formula, space group, system, method, remark, result
(O2)_i in a-GaZnO (Ga:Zn = 5:1), -, "charge -2, as a peroxide ion, with O bonded to Ga at 1.90 Å, and O bonded to Ga at 1.89 Å, Ga at 2.25 Å", r2SCAN meta-GGA, a learned potential made the glass, length of the O-O bond 1.468 angstrom; harmonic wavenumber of the highest localised defect vibration (host immobilised) 916 cm⁻¹; Bader charge averaged over those O atoms -0.71 e
α-cristobalite SiO2(101) with 4.9 single silanols per nm², -, "etch step (*O)2SnF2 + HF(g) + H2O(g) → (*O)SnF3···*OH + H2O(g) (HF adding across the Sn-O back bond, with H2O as the proton's relay; once the site has reacted with 1 HF; Sn in place of the reacting Si atom; the site also has a dative bond to *OH), 1.63 nm² cell", r²SCAN+rVV10, this method missed its lab check on barriers; a barrierless path may exist; a higher saddle may lie on the way; the saddle covers only a later part of the step, activation barrier relative to the adsorbed reactants 0.41 eV
"aqueous hydrolysis of the Si-O bond of Si(OH)2-O in the ring Si(OH)2O(SiH2O)2 (a cluster model of strained SiO2), assisted by NH3", -, "3 further explicit waters, etchant at 1 mol/L, an alternative to the lowest path found, associative path", ωB97M-V/C-PCM//B3LYP-D4, this method missed its lab check, "free energy of activation ΔG_act (25 °C, max. rise from reactants or any prior minimum) 54.8 kJ/mol"
gas-phase oxidative addition Rh(MeCp) + SiHCl3 → RhH(SiCl3)(MeCp), -, -, ωB97X-D3(BJ), -, Rh Hirshfeld charge (first reactant) 0.23 e; length of the reacting Si–H bond in the second reactant 1.47 angstrom; MBO of the reacting Si–H bond in reactant 2 0.94; Hirshfeld charge on Si in the second reactant 0.35 e
amorphous InGaZnO4 quenched at 3 K/ps, -, "O atom (bonded to 1 In, 2 Ga and 1 Zn; 2.99 Å from the defect) at an O vacancy with one H 2.9 Å away (charge -1; as H on metal; the missing O was bonded to 3 In; the metals nearest to the vacant site are In at 1.9 Å, In at 1.9 Å, In at 2.0 Å, Zn at 2.9 Å and Ga at 3.5 Å)", r2SCAN meta-GGA, "not checked against measurements; a learned potential made the glass; metals trap two of the electrons, and in HSE06 such forms are almost never as stable as charge +1; includes a lasting rearrangement of the glass; without the cell's charged background, about 0.2 eV higher per unit of positive charge; with the core hole its sign may differ", "O 1s XPS binding energy shift (initial-state approximation) referenced to the mean of all O sites in the defect-free film 0.09 eV; O 1s BE shift (initial state only, same atom, defective minus pristine) -0.01 eV"
elementary step Ru(CO)5* + O* ⟶ Ru(CO)4* + CO2* on O-precovered Ru(0001) at 5.0 O per nm², -, 1.59 nm² cell, r²SCAN+rVV10//rev-vdW-DF2, "the same calculation in rev-vdW-DF2 missed its lab check on clean surfaces' barriers; a ligand is bound by another atom than usual; an adsorbed state may be short-lived; the barrier may be far too high, as the path may not begin at the reactant's lowest pose", ΔE‡ from the separately adsorbed reactants 2.68 eV
scandium trialuminide, Pm-3m, "random substitution of aluminum by antimony, 2.9 per 100 lattice sites, or 4% of the Al sites", DFT (PBEsol), -, smallest nearest-neighbour separation between antimony atoms 3.16 angstrom; minimum Sb–Sc nearest-neighbor distance 2.86 angstrom; minimum Sb–Al nearest-neighbor distance 2.88 angstrom; smallest nearest-neighbour separation between scandium atoms 4.05 angstrom; minimum Sc–Al nearest-neighbor distance 2.81 angstrom; smallest nearest-neighbour separation between aluminum atoms 2.75 angstrom
non-crystalline Al2O3 carrying 7.2 OH per nm² of surface, -, "C atom (bonded to 2 H, C and S) of intact adsorbed HexSH, coverage 0.45 per nm²", PBEsol ΔSCF on r²SCAN+rVV10 geometries, "its lab check passed, but had no case like this; one small patch, and a learned potential made the glass; the surface is metastable, as it has a lower form", BE(C 1s) relative to E_vac of the surface prior to adsorption (single-line experimental calibration) 290.94 eV
a-In–Ga–Zn–O with cation ratio In:Ga:Zn = 5:1:6, -, "Zn atom (bonded to 4 O at 1.96 to 2.03 Å), defect-free, quenched sample 5", HSE06 on r²SCAN geometries, such values missed their lab check; a learned potential made the glass, QCC C_Q for Zn-67 16.2 MHz
"Pt(PF3) adsorbed on a PtSi(011) slab (axes b < a < c), Si-terminated and precovered with 12.7 Pt per nm²", -, 1.58 nm² cell, rev-vdW-DF2, the surface itself rearranges; the layer rearranges into a lower form than its reference; an adsorbed state may be short-lived; the layer is metastable, Bader charge on the adsorbate (net) -0.16 e; change in work function due to adsorption 0.05 eV; highest harmonic vibrational frequency of the adsorbate 851 cm⁻¹
cubic boron nitride, -, "C_N–O_N, charge +1, spin 1/2, about C1 symmetry, nucleus: B with 3 N at 1.53 to 1.54 Å and 1 C at 1.72 Å, 1.72 Å from the atom with the most spin", HSE06 hybrid DFT, in a test radical the isotropic part was over 25% off the all-electron value, smallest-magnitude principal value of the ¹¹B hyperfine tensor 5.28 MHz; intermediate-magnitude principal value of the ¹¹B hyperfine tensor 5.42 MHz; largest-magnitude principal value of the ¹¹B hyperfine tensor 53.0 MHz; part of the ¹¹B hyperfine constant a_iso due to core-electron spin polarization -16.3 MHz
gas-phase dissociative electron attachment e⁻ + VH(vinyl)3 → VH(vinyl)2 + C2H3⁻, -, -, PBE0-D3(BJ)//ωB97X-D3(BJ), not checked against measurements, thermochemical threshold at 0 K 1.58 eV
W segregated at the Σ9 (221)[1-10] symmetric tilt grain boundary in fcc Ir, -, one solute atom per 0.89 nm², r2SCAN meta-GGA, this method missed its lab check, "solute binding energy at the most stable site relative to a substitutional site in bulk Ir, negative if bound -0.20 eV"
diffusion of the interstitial H along the Σ11 (113)[1-10] symmetric tilt grain boundary in fluorite NiSi2, -, -, DFT (PBEsol), not checked against measurements, defect formation energy at the boundary minus that of the same defect in bulk NiSi2 -1.02 eV
In3AlAs4, P-43m, "vanadium (V, which isn't a vacancy) on In's site, an ordered alloy, in the growth that favours it most, with chemical potentials relative to the elements of -1.36 eV for V and -0.72 eV for In", r²SCAN+rVV10 with HSE06 band edges, the defect may not keep this charge in a larger cell; not checked against measurements, E_form at the VBM (q = +2) 1.61 eV
lead zirconate titanate 50/50, R3m, Pd_i, DD-RSH-CAM, -, distance between Pd and its nearest neighbor O in the +4 charge state 1.97 angstrom; distance between Pd and its nearest neighbor O in the +3 charge state 2.00 angstrom; distance between Pd and its nearest neighbor O in the +2 charge state 2.00 angstrom; distance between Pd and its nearest neighbor O in the +1 charge state 2.18 angstrom; distance between Pd and its nearest neighbor O in the 0 charge state 2.13 angstrom
copper, Fm-3m, "Bi impurity on the (111) surface, unreconstructed, with the B step (close-packed, with a triangular microfacet), on the vicinal (332) surface with terraces 11.7 Å wide, one Bi per 7.6 Å of step", r²SCAN+rVV10 on rescaled PBEsol geometries, this method missed its lab check; sensitive to the k-mesh, "energetic preference for the best step site over the best terrace site (positive for accumulation at steps) 0.50 eV; change in step formation energy per unit length when Bi moves from a terrace site to a step site -65 meV/Å; base-10 logarithm of the occupation of the most favourable step site relative to the most favourable terrace site (dilute Boltzmann approximation, 25 °C) 8.4; base-10 logarithm of the occupation of the most favourable step site relative to the most favourable terrace site (dilute Boltzmann approximation, 200 °C) 5.3; base-10 logarithm of the occupation of the most favourable step site relative to the most favourable terrace site (dilute Boltzmann approximation, 400 °C) 3.7"
hafnium(III) nitride, Fm-3m, "I_i, I takes a site of N and pushes that atom out, under 1 bar each of HI and H2, if no compound forms", r2SCAN meta-GGA, "not checked against measurements; the lowest interstitial has a host atom off its site, which may take a high barrier to reach; the small cell strains the interstitial, raising its energy", log10 of the equilibrium concentration of dissolved I in atoms per host atom at 100 °C -198.1; log10 of the equilibrium concentration of dissolved I in atoms per host atom at 400 °C -112.0; log10 of the equilibrium concentration of dissolved I in atoms per host atom at 800 °C -72.0
amorphous In-Ga-Zn oxide (In:Ga:Zn = 2:1:2), -, "O atom (neighbours Zn at 1.97 Å (which has 4 O), In at 2.05 Å (4 O), In at 2.17 Å (6 O), Zn at 2.44 Å (5 O); 2.22 Å from the defect) at an O vacancy (charge +2; the missing O was bonded to 2 In, 1 Ga and 1 Zn; nearest metals Zn at 2.0 Å, Ga at 2.5 Å, In at 2.6 Å, In at 2.7 Å and Ga at 2.8 Å), 1 eV broadening, energy scale calibrated to ZnO's measured peak", LAK with a full core hole on r²SCAN geometries, such values missed their lab check; a learned potential made the glass, O K-edge XANES onset energy at σ = 0.25 Mb 531.02 eV; center of gravity of the O K-edge absorption from 528 to 548 eV 537.99 eV; photon energy of the 1st of 3 absorption maxima at the oxygen K edge 533.3 eV; O K-edge XAS peak position (peak 2 of 3) 535.2 eV; O K-edge absorption peak energy (3rd of 3 peaks) 541.4 eV
a-Ga-Zn-O (cation ratio Ga:Zn = 1:1), -, "O atom (bonded to 2 Ga and 1 Zn; 3.28 Å from the defect) at an O vacancy (charge +2; the missing O was bonded to 2 Ga and 1 Zn; nearest metals Zn at 2.5 Å, Ga at 2.9 Å, Ga at 2.9 Å, Zn at 2.9 Å and Ga at 3.1 Å)", r2SCAN meta-GGA, "not checked against measurements; a learned potential made the glass; includes a lasting rearrangement of the glass; without the cell's charged background, about 0.2 eV higher per unit of positive charge; with the core hole its sign may differ", "O 1s XPS binding energy shift (initial-state approximation) referenced to the mean of all O sites in the defect-free film 0.49 eV; O 1s BE shift (initial state only, same atom, defective minus pristine) -0.05 eV"
"MgCp2 adsorbed on Si0.5Ge0.5(100), with OH on each dimer's Si and H on its Ge, on alternate sides of the row", -, "coverage 0.82 per nm², intact", r²SCAN+rVV10, one random arrangement of the alloy, "Bader charge on the adsorbate (net, positive for electron loss) 0.05 e; shift in the local vacuum level above the surface upon adsorption 0.31 eV"
niobium monoarsenide, I41md, "unsupported (112) film with a thickness of 1.81 nm, made, 16 atomic layers, unlike faces with the top one Nb-terminated, 300 K, current along [11-1]", r2SCAN meta-GGA, "not checked against measurements; magnetic here, unlike the bulk, perhaps spuriously; functionals differ widely on its moments; another spin state competes; the density wasn't fully converged", width-normalized ballistic conductance at ΔE_F = -0.2 eV 2.36 G₀/nm; width-normalized ballistic conductance at ΔE_F = -0.1 eV 2.43 G₀/nm; width-normalized ballistic conductance at ΔE_F = +0.1 eV 2.77 G₀/nm; width-normalized ballistic conductance at ΔE_F = +0.2 eV 3.24 G₀/nm
F-43m SiGe containing 3.7×10²⁰ cm⁻³ of Zn_Si defects (1.56% of Si sites), -, "ordered alloy, periodic array of neutral dopants, at the undoped r2SCAN lattice, no spin-orbit coupling", r2SCAN meta-GGA, not checked against measurements, p/N_A 2
β-carborundum, -, "V_C–H_i, 3C polytype, charge +1, Cs but nearly C2v symmetry", PBEsol at r²SCAN's lattice, -, "shortest H–Si bond length at the defect (90-site supercell, single k-point) 1.625 angstrom"
rhombohedral LaAlO3, R-3c, "N on O's site next to Si on Al's site, charge +4, C1 symmetry, local vibrational mode: the 3rd highest of 5 found about its light atoms, shared by the defect's N and Si", PBEsol at r²SCAN's lattice, "its lab check passed, but had no case like this", harmonic vibrational wavenumber 985 cm⁻¹
a-In-Ga-O (cation ratio In:Ga = 1:5), -, "Ga atom (bonded to 4 O; 2.56 Å from the defect) at interstitial H (charge +1; as a hydroxyl; nearest metals Ga at 2.3 Å, Ga at 2.5 Å, In at 2.5 Å, Ga at 2.6 Å and Ga at 3.0 Å)", LAK on r²SCAN geometries, such values missed their lab check; a learned potential made the glass, ⁷¹Ga C_Q -18.4 MHz
ordered Mg0.75Cd0.25Te, P-43m, "Sb_Te, an ordered alloy", HSE06 hybrid DFT, -, distance between Sb and its nearest neighbor Te in the +3 charge state 2.84 angstrom; displacement of Sb from the lattice site in charge state +3 1.59 angstrom; distance between Sb and its nearest neighbor Te in the +2 charge state 2.83 angstrom; displacement of Sb from the lattice site in charge state +2 1.11 angstrom; distance between Sb and its nearest neighbor Mg in the +1 charge state 2.76 angstrom; displacement of Sb from the lattice site in charge state +1 0.73 angstrom
HfZrO4, Pc, "N on O's site next to Ta on Hf's site, polar orthorhombic phase, Hf and Zr in alternate (001) planes, charge -1, spin 1/2, on the O site with 2 Hf and 2 Zr at a mean 2.19 Å, about C1 symmetry, nucleus: Zr with 7 O at 2.04 to 2.25 Å, 3.46 Å from the atom with the most spin", HSE06 hybrid DFT, -, spin-up minus spin-down electron count in the atom's Voronoi cell 0.011 electrons; s-projected spin magnetization within the atom's PAW sphere 0.003 electrons; d-orbital spin population in the atom's PAW sphere 0.008 electrons
Ni2Al3, P-3m1, "vacancy-assisted manganese migration, on Ni's site, paired with a vacancy of Ni", PBEsol on r²SCAN geometries, "not checked against measurements; the whole cell distorts, so it may depend on the cell's size; activation energies built on it missed their lab check", "migration energy in the (001) plane 2.44 eV; E_m (3D), upper bound 2.69 eV; maximum saddle-point energy of the dopant-moving jumps, with the lowest dopant–vacancy pair as zero 1.84 eV"
the reaction Al(CH3)3* → Al(CH3)2* + CH3* on Al/Ni-terminated NiAl(110) precovered with 22.4 Ni per nm², -, 0.94 nm² cell, optB88-vdW//rev-vdW-DF2, the same calculation in rev-vdW-DF2 missed its lab check on clean surfaces' barriers; an adsorbed state may be short-lived; the surface itself rearranges; the program warned about an electronic state; the layer rearranges into a lower form than its reference, "E_a of the reverse step, with the products adsorbed apart as the reference 0.42 eV"
rutile TiO2, P42/mnm, "Cr on Ti's site, net spin 1 μB at charge +1 and 2 μB at charge 0", HSE06 hybrid DFT, depends on the cell's size; such values missed their lab check, "relaxation energy in charge state +1, from the equilibrium geometry of charge state 0 0.99 eV; Huang-Rhys parameter for charge state +1, from the relaxed geometry of charge state 0 32; effective phonon energy ħΩ in charge state +1, along the +1/0 configuration coordinate 25 meV; relaxation energy in charge state 0, from the equilibrium geometry of charge state +1 1.10 eV; Huang-Rhys parameter for charge state 0, from the relaxed geometry of charge state +1 39; effective phonon energy ħΩ in charge state 0, along the +1/0 configuration coordinate 23 meV"
a-In-Ga-O (cation ratio In:Ga = 2:1), -, "O atom (bonded to 4 In at 2.16 to 2.30 Å), defect-free, quenched sample 6", HSE06 on r²SCAN geometries, such values missed their lab check; a learned potential made the glass, ¹⁷O quadrupolar coupling constant C_Q 4.59 MHz